Y2PdAu8 in Immm, no. 71 by r²SCAN -> spectral extent of optical hyperbolicity 0.00 eV, average interband contribution to Im(ε) in the 800–2500 nm range 32
La5Ag4Zn in P4/mmm, no. 123 by r²SCAN -> spectral extent of optical hyperbolicity 0.00 eV, average interband contribution to Im(ε) in the 800–2500 nm range 28
BaZr4S8 in R-3m, no. 166 by r2SCAN+rVV10 -> spectral extent of optical hyperbolicity 0.93 eV, average interband contribution to Im(ε) in the 800–2500 nm range 0.56
Zr3Ti3Ge2Si in P-62m by r²SCAN -> spectral extent of optical hyperbolicity 0.00 eV, average interband contribution to Im(ε) in the 800–2500 nm range 33